First-principles data

Calculations on a freestanding (101)-oriented tetragonal HfO₂ (P42/nmc) thin film with a thickness of 6 cation layers (indexed on a 3.6 × 3.6 × 5.2 Å cell, bare, doped with 1 La for Hf and 1 F for O per 45 Å² cell, dopants in the second cation layer) with r2SCAN+rVV10 (remark: this method missed its lab check; the doped film is only metastable; the doped film is only metastable with the dopants in the middle) yield an E_seg(La) relative to mid-slab sites (negative if the segregated site is preferred) of -0.543 eV per La.